At the RPBE level, a regular Si-N bond near the interface of Si3N4 on the polar faces of Al0.25Ga0.75N (1.1 Å into the amorphous Si3N4 from interface 2, the N face, (000-1), of Al0.25Ga0.75N against Si3N4, total charge 0, reaction: Si-N + HF → Si-F + H-N) (remark: one path at one site in one model; the bonds that change differ from those named; may include a change elsewhere in the stack; not checked against measurements) shows an energy of the initial state relative to the neutral site alone and HF in the gas of 0.10 eV, an energy of the transition state relative to the neutral site alone and HF in the gas of 3.42 eV and an energy of the final state relative to the neutral site alone and HF in the gas of 0.46 eV.
According to RPBE, a regular Ga-O bond near the interface of amorphous SiO<sub>2</sub> on β-Ga<sub>2</sub>O<sub>3</sub>(-201) (0.0 Å into the β-Ga2O3 from interface 1, total charge 0, reaction: Ga-O + HF → Ga-F + H-O) (remark: one path at one site in one model; may include a change elsewhere in the stack; not checked against measurements) has an energy of the initial state relative to the neutral site alone and HF in the gas of 0.74 eV and an energy of the final state relative to the neutral site alone and HF in the gas of 1.16 eV.
According to hybrid DFT (HSE06), oxygen vacancy near the a-La<sub>2</sub>O<sub>3</sub>/a-SiO<sub>2</sub> interface (1.2 Å into the amorphous SiO2 from interface 1, total charge 0, reaction: Si-Si + HF → Si-F + H-Si) (remark: one path at one site in one model; may include a change elsewhere in the stack; not checked against measurements) has an energy of the initial state relative to the neutral site alone and HF in the gas of -0.35 eV and an energy of the transition state relative to the neutral site alone and HF in the gas of 1.26 eV.
At the HSE06+D3(BJ) level, a regular Al-O bond near the interface of an amorphous Al<sub>2</sub>O<sub>3</sub> film on monolayer WSe<sub>2</sub> (1.8 Å into the amorphous Al2O3 from interface 1, total charge 0, reaction: among the atoms of Al-O + HF, a step that breaks Al-O and O-H and forms Al-F and O-H) (remark: one path at one site in one model; an end point may not be fully relaxed; may include a change elsewhere in the stack; not checked against measurements) shows an energy of the initial state relative to the neutral site alone and HF in the gas of -1.42 eV and an energy of the final state relative to the neutral site alone and HF in the gas of -0.75 eV.
According to r²SCAN+rVV10, an O vacancy near the SiO<sub>2</sub>/strained-Si<sub>0.75</sub>Ge<sub>0.25</sub>(001) interface, strain set by Si (2.0 Å into the amorphous SiO2 from interface 1, total charge 0, reaction: Si-Si + HF → Si-F + H-Si) (remark: one path at one site in one model; may include a change elsewhere in the stack; not checked against measurements) has an energy of the initial state relative to the neutral site alone and HF in the gas of -0.38 eV, an energy of the transition state relative to the neutral site alone and HF in the gas of 0.69 eV and an energy of the final state relative to the neutral site alone and HF in the gas of -1.81 eV.